DFT results

* TlInSiF6 [Fm-3m]: r2SCAN+rVV10 calculated density 5.28 g cm⁻³, decomposition energy (negative if stable) 16 meV per atom, cohesive energy 4.47 eV atom⁻¹
* ScIn3Se6 [P2_1/m, no. 11]: r2SCAN+rVV10 calculated density 5.43 g cm⁻³, decomposition energy (negative if stable) 32 meV per atom, cohesive energy 3.80 eV atom⁻¹
* ScO [Fm-3m]: r²SCAN calculated density 4.61 g cm⁻³, cohesive energy 6.55 eV atom⁻¹, DOS at EF 0.453 per eV per atom
* Al2Ti3O5 [P-3], no spin: r2SCAN+U calculated density 4.31 g cm⁻³, DOS at EF 0.469 per eV per atom